Task: estimate the MVS result for ordered RuGe0.4Si0.6 (P4/mmm, no. 123).
Answer: density of states N(E) averaged over approximately E_F ± 0.2 eV 0.148 states/eV per atom

Task: estimate the DFT (LDA) result for W2GaC (R3m) (on the lattice of V2GaC).
Answer: density of states N(E) averaged over approximately E_F ± 0.2 eV 0.502 states/eV per atom and Fermi velocity averaged over the Fermi surface 4.443 10⁵ m/s

Task: estimate the rev-vdW-DF2 result for Sn3S5Te (P3m1, no. 156) (on the lattice of Zr3S5Te).
Answer: density of states N(E) averaged over approximately E_F ± 0.2 eV 0.183 states/eV per atom

Task: estimate the WC result for Fe2CoIr6 (P-31m, no. 162) (+1.5% biaxial strain in the (0001) plane).
Answer: density of states N(E) averaged over approximately E_F ± 0.2 eV 1.041 states/eV per atom, degree of spin polarisation around E_F -10.58 % and maximum spin magnetic moment on a single atom 2.517 μB

Task: estimate the r²SCAN+D3(BJ)-ATM result for Zr2TiSn (P4/mmm, no. 123).
Answer: density of states N(E) averaged over approximately E_F ± 0.2 eV 1.057 states/eV per atom and Fermi velocity averaged over the Fermi surface 2.749 10⁵ m/s

Task: estimate the LDA+SOC result for CoSn2 (cobalt distannide) (I4/mcm, no. 140) (+3% uniaxial strain along [110], other dimensions held).
Answer: density of states N(E) averaged over approximately E_F ± 0.2 eV 0.534 states/eV per atom

Q: What does hybrid DFT (HSE06) give for Ba2AuSb (P4/mmm) (on the lattice of Sr2AuSb)?
A: The density of states N(E) averaged over approximately E_F ± 0.2 eV is 0.249 states/eV per atom and the Fermi velocity averaged over the Fermi surface is 6.174 10⁵ m/s.

Q: What does hybrid DFT (HSE06) give for Hf2Ti2As (P-3m1, no. 164)?
A: The density of states N(E) averaged over approximately E_F ± 0.2 eV is 0.469 states/eV per atom.

Q: What does DFT (r2SCAN) give for NbCo3Si4 (R3, no. 146)?
A: The density of states N(E) averaged over approximately E_F ± 0.2 eV is 0.805 states/eV per atom.

Q: What does DFT (r2SCAN) give for NbSi3C4 (P3m1, no. 156)?
A: The density of states N(E) averaged over approximately E_F ± 0.2 eV is 0.297 states/eV per atom.

Q: What does DFT-PBEsol give for Pt3Rh (P-6m2)?
A: The density of states N(E) averaged over approximately E_F ± 0.2 eV is 1.846 states/eV per atom, the Fermi velocity averaged over the Fermi surface is 2.978 10⁵ m/s, the Drude ħω_p (rms average over x, y and z) is 6.365 eV, the intraband plasma frequency ω_p (E ∥ ab) is 6.938 eV, the ω_p ∥ c is 5.026 eV and the mean ρ_0 × λ over crystal directions is 4.865 10⁻¹⁶ Ω m².

Task: estimate the N12 result for TiVSi (P4/nmm, no. 129) (+2% uniaxial strain along [100]).
Answer: density of states N(E) averaged over approximately E_F ± 0.2 eV 0.547 states/eV per atom, energy relative to the unstrained structure 0.087 meV/atom and longitudinal stress in uniaxial tension (+) or compression (−) 0.064 GPa

Q: What does DFT-PBEsol give for Ti2V3C4 (C2/m, no. 12) (at 4 GPa)?
A: The density of states N(E) averaged over approximately E_F ± 0.2 eV is 0.410 states/eV per atom.

Q: What does SCAN+rVV10 give for Cr3Si-type V3Ge?
A: The density of states N(E) averaged over approximately E_F ± 0.2 eV is 1.409 states/eV per atom.

Q: What does rSCAN give for HfTiZn2 (Fm-3m)?
A: The density of states N(E) averaged over approximately E_F ± 0.2 eV is 0.324 states/eV per atom and the Fermi velocity averaged over the Fermi surface is 2.878 10⁵ m/s.

Task: estimate the LAK result for CuPb2P3 (Imm2).
Answer: density of states N(E) averaged over approximately E_F ± 0.2 eV 0.132 states/eV per atom

Q: What does DFT (r2SCAN) give for TiTa2W3 (P4/mmm, no. 123)?
A: The density of states N(E) averaged over approximately E_F ± 0.2 eV is 1.027 states/eV per atom.

Task: estimate the hybrid DFT (HSE06) result for Fe5Ni (P4/mmm, no. 123) (-1.5% uniaxial strain along [001]) (remark: not the ground state).
Answer: density of states N(E) averaged over approximately E_F ± 0.2 eV 0.413 states/eV per atom, degree of spin polarisation around E_F -46.32 %, maximum spin magnetic moment on a single atom 3.256 μB, energy relative to the unstrained structure 0.747 meV/atom and longitudinal stress in uniaxial tension (+) or compression (−) -0.306 GPa

Task: estimate the HISS result for Mg3Zr4Al (P4/mmm, no. 123).
Answer: density of states N(E) averaged over approximately E_F ± 0.2 eV 0.466 states/eV per atom

Q: What does DFT-PBEsol give for Mg4RhCd (P4/mmm, no. 123)?
A: The density of states N(E) averaged over approximately E_F ± 0.2 eV is 0.358 states/eV per atom.

Task: estimate the WC result for V4NbSi4 (I4/m, no. 87).
Answer: density of states N(E) averaged over approximately E_F ± 0.2 eV 0.851 states/eV per atom

Task: estimate the SCAN+rVV10 result for CaZnAl (Imma, no. 74).
Answer: density of states N(E) averaged over approximately E_F ± 0.2 eV 0.393 states/eV per atom

Task: estimate the N12 result for SrAlSi (P4/nmm, no. 129) (on the lattice of CaAlSi).
Answer: density of states N(E) averaged over approximately E_F ± 0.2 eV 0.647 states/eV per atom

Task: estimate the r²SCAN+SOC result for Ga3AlNAs3 (Pmm2).
Answer: density of states N(E) averaged over approximately E_F ± 0.2 eV 0.021 states/eV per atom

Q: What does hybrid DFT (HSE06) give for Sr2CaMg3 (P4/mmm, no. 123)?
A: The density of states N(E) averaged over approximately E_F ± 0.2 eV is 0.718 states/eV per atom.

Task: estimate the hybrid DFT (HSE06) result for LaRhSn3 (I4mm, no. 107).
Answer: density of states N(E) averaged over approximately E_F ± 0.2 eV 0.301 states/eV per atom

Q: What does DFT (r2SCAN) give for PrInSe2 (Amm2, no. 38)?
A: The density of states N(E) averaged over approximately E_F ± 0.2 eV is 0.782 states/eV per atom, the Fermi velocity averaged over the Fermi surface is 1.264 10⁵ m/s, the degree of spin polarisation around E_F is 78.19 % and the maximum spin magnetic moment on a single atom is 2.047 μB.

Task: estimate the DFT-PBEsol result for Mg2AuAg (P4/mmm, no. 123).
Answer: density of states N(E) averaged over approximately E_F ± 0.2 eV 0.279 states/eV per atom, Fermi velocity averaged over the Fermi surface 11.86 10⁵ m/s, G_VRH 32.51 GPa, polycrystalline Young's modulus (Hill) 86.32 GPa, C11 142.7 GPa and C12 33.23 GPa

Task: estimate the DFT-PBEsol result for ScIn3 (I4/mmm, no. 139) (on the lattice of YIn3).
Answer: density of states N(E) averaged over approximately E_F ± 0.2 eV 0.603 states/eV per atom, Fermi velocity averaged over the Fermi surface 6.506 10⁵ m/s, Drude ħω_p (rms average over x, y and z) 5.588 eV, intraband plasma frequency ω_p (E ∥ ab) 5.459 eV, ω_p ∥ c 5.838 eV and mean ρ_0 × λ over crystal directions 11.24 10⁻¹⁶ Ω m²

Q: What does WC give for Ag2RhCu (P4mm, no. 99) (on the lattice of Ir2RhCu)?
A: The density of states N(E) averaged over approximately E_F ± 0.2 eV is 0.929 states/eV per atom and the Fermi velocity averaged over the Fermi surface is 3.260 10⁵ m/s.

Task: estimate the hybrid DFT (HSE06) result for Ca2AlN4 (I4/mmm, no. 139).
Answer: density of states N(E) averaged over approximately E_F ± 0.2 eV 0.591 states/eV per atom

Task: estimate the hybrid DFT (HSE06) result for LiO (dilithium peroxide) (P4_2/mmc, no. 131).
Answer: density of states N(E) averaged over approximately E_F ± 0.2 eV 0.135 states/eV per atom